Computed values

Q: What does r2SCAN meta-GGA give for Ba3RuO7 in P4/mbm?
A: The mean atomic volume is 15.6 Å³ per atom.

Q: What does r2SCAN meta-GGA give for a self-trapped electron in BaSiO3 in R-3m?
A: The polaron binding energy is 1.12 eV, the level depth from the CBM (E_CBM − E) is 3.51 eV, the distortion energy E_dist is 2.39 eV and the hopping energy barrier E_hop is 0.74 eV.

Q: What does HSE06 hybrid DFT give for the H(i)–C(O) pair in monoclinic zirconia in P2_1/c?
A: The μ_spin(q = +3) is 0 Bohr magnetons, the μ_spin(q = +1) is 0 Bohr magnetons, the μ_spin(q = -1) is 0 Bohr magnetons and the μ_spin(q = -3) is 0 Bohr magnetons.

Task: estimate the HSE06 hybrid DFT result for Mg on Ti's site next to interstitial H in rutile TiO2 in P42/mnm (remark: sensitive to the host's soft mode; the host may rearrange around Mg_Ti–H_i(+1)).
Answer: transition level ε(+/-) measured from the VBM 0.50 eV and transition level ε(+/-) measured down from the CBM 2.88 eV